compound, space group, method, remark, average nearest-neighbor distance at the 6-coordinate Na site [Å]
NaAgO2, C2/c, HSE, -, 2.492
sodium hexafluoroniobate(V), Fm-3m, HSE, doubtful: two programs disagree under PBEsol, 2.302
Na5BiF8, C2/m, r²SCAN, -, 2.499
Na4AuI2Cl, P2/m, r²SCAN, -, 3.075
Na2TlInBr4, P2/m, r²SCAN, -, 3.010
Cs3NaAuI2Cl, Pm, r²SCAN, -, 3.609
sodium triniobate, C2/c, HSE, -, 2.397
Na2LaBiS4, P2/m, r²SCAN, -, 2.960
Cs2NaInI4, P2/m, r²SCAN, -, 3.389